First-principles data

CaCu2InS4 (I-42m) | r²SCAN | formation energy from the elements: -0.91 eV/atom
Cs3RbTe2 (P-4m2) | PBEsol+D3(BJ) | formation energy from the elements: -1.02 eV/atom
Ca2La2IrRu3Sn4 (Fmm2) | r²SCAN | formation energy from the elements: -0.57 eV/atom
CsOsF6 (R-3) | SevenNet-0 (machine-learned potential) | formation energy from the elements: -2.14 eV/atom
NiAuIn (F-43m) | optB88-vdW | formation energy from the elements: 0.08 eV/atom
Nb3CoAl3Ge2 (P-62m) | MACE-MPA-0 (machine-learned potential) | formation energy from the elements: -0.41 eV/atom
CaPd2P4 (I4/mmm) | optB86b-vdW | formation energy from the elements: -0.55 eV/atom
Cd3SnTe4 (R-3m) | LDA (remark: doubtful: it includes the strain energy of another functional's geometry) | formation energy from the elements: -0.26 eV/atom
AgCd2InSe4 (I-42m) | PBEsol+D3(BJ) (remark: doubtful: it includes the strain energy of another functional's geometry) | formation energy from the elements: -0.36 eV/atom
Cs2KRbPt2C4 (Cm) | N12 | formation energy from the elements: -0.01 eV/atom
BiSbSe3 (Pmn21) | r2SCAN+D3(BJ) | formation energy from the elements: -0.35 eV/atom
Mg3Cd2ZnSe6 (P-4m2) | rev-vdW-DF2 (remark: doubtful: it includes the strain energy of another functional's geometry) | formation energy from the elements: -0.93 eV/atom